Formula, System, Method, Remark, Result
Si₀.₅Ge₀.₅ grown pseudomorphically on Si(001), Ge atom (bonded to 2 Ge at 2.46 Å and 1 Si at 2.46 Å; 2.0 Å from the defect's centre; 6.5 Å into the Si0.5Ge0.5 from the interface) at a Ge vacancy (charge -1; spin moment 1 μB; 7.8 Å into the Si0.5Ge0.5 from the interface) in a stack, PBEsol ΔSCF on HSE06 geometries, atoms' shifts narrowly missed their lab check; one small model of the interface, contribution of initial-state effects to the germanium 2p XPS shift compared with the same atom without the defect -0.51 eV; contribution of final-state screening to the germanium 2p XPS shift compared with the same atom without the defect -0.18 eV
α-cristobalite SiO₂(101) surface with 4.9 single silanol groups per nm², "band of the bend of SiH bonded to two N and O (the higher in wavenumber of 2 such; one mode per cell) at the reacting site after the step Hf-O-H* + SiH(NMe2)3 → Hf-O-SiH(NMe2)2* + HNMe2 (earlier: HfCl4 binds at O-H and loses Cl as HCl, then H2O replaces the grafted group's Cl with OH, releasing HCl (three times)), in-plane cell area of 1.6 nm²", GGA-PBEsol, not checked against measurements; the product may have lower forms, IR intensity per cell with the field normal to the surface 6.2 km/mol
bare Ag(111) surface, "ordered monolayer of the alkyne C14H26 (R-C≡CH → RCC* + ½ H2, R = dodecyl)", rev-vdW-DF2, "not checked against measurements; a small difference, which magnifies errors", differential reaction energy per molecule from 3.97 to 4.63 molecules/nm² (negative = favorable) -1.3 eV; differential reaction energy per molecule from 4.63 to 5.56 molecules/nm² (negative = favorable) -0.9 eV
perovskite cell of 8 KTaO₃ units with 4 of its tantalum atoms replaced by niobium, "one SQS realization, stress-free, space group Cc, pseudocubic lattice axes a ≤ b ≤ c, monodomain at 0 K, mechanically clamped", GGA-PBEsol, "the same calculation in r2SCAN+rVV10 missed its lab check; seems to include a switch that may be irreversible; the cell is polar, so this may be a frozen ferroelectric's response; the soft mode is very sensitive to the pseudopotentials", secant permittivity along a between ±1 MV/cm 230; polarization change ΔP along a under 1 MV/cm applied in the dielectrically stiffer sense 6.25 μC cm⁻²; stored energy density at 1 MV/cm along a (stiffer field polarity) 2.75 J/cm³; induced dipole moment per unit volume along a at 1 MV/cm (softer bias polarity) 34.33 μC cm⁻²; dielectric energy density under 1 MV/cm applied in the more polarizable sense along a 2.89 J/cm³
InP (indium monophosphide), "H-C pair (Hᵢ–C_P), charge 0, atom: P with 4 In at 2.50 to 2.59 Å, 3.6 Å from the defect", PBEsol ΔSCF on r²SCAN geometries, "such values missed their lab check, which had only other elements; one k-point can split like atoms by about 0.3 eV", change in phosphorus 2p binding energy from its perfect-crystal value 0.18 eV
BAs (F-43m) with Be on 6.25% of the B sites (2.3×10²¹ cm⁻³), "periodic array of neutral dopants, at the undoped r2SCAN lattice, no spin-orbit coupling", LAK on r²SCAN geometries, not checked against measurements, band velocity at the Fermi surface normalized to the undoped band's (corrected for the dopant array's band folding) 0.98; spectral weight of the unfolded band at the Fermi surface 84 %; site-projected band weight on Be (Fermi surface) 5.6 %; replaced-atom character of the undoped band at the Fermi surface 2.8 %
rutile (titanium(IV) oxide), "substitutional Tc impurity at the Ti site, charge +1, spin 1, about C2 symmetry, nucleus: Ti with 6 O at 1.91 to 2.07 Å, 3.63 Å from the atom with the most spin, mean of 2 alike", PBEsol on HSE06 geometries, hardly checked against measurements for such a metal, ⁴⁷Ti Fermi contact term a_iso -2.03 MHz; A_dip(⁴⁷Ti) (A∥ = A_iso + 2A_dip) -0.34 MHz
Si₀.₅Ge₀.₅(100)-(2×1) with the dangling bond of every dimer atom saturated by one H, "surface Ge atom (bonded to H and 2 Ge, and to C of the adsorbate; 0.1 Å above the adsorbate-free surface's top heavy atom) beside reacted C2H2 (inserted into a surface Ge-Si bond), areal coverage of 0.82 per square nanometer", r²SCAN ΔSCF on r²SCAN+rVV10 geometries, one random arrangement of the alloy; a 3p hole stands in for the 3d one; other products may be lower, "Ge 3d5/2 binding energy (referenced to the vacuum level of the adsorbate-free surface, calibrated to one measured line) 34.04 eV; germanium 3d5/2 core-electron binding energy shift (ΔCEBE) from the same level in the substrate 0.41 eV; initial-state contribution to the substrate-referenced germanium 3d5/2 binding-energy shift 0.05 eV; core-hole screening contribution to the Ge 3d5/2 BE shift relative to the substrate signal 0.36 eV"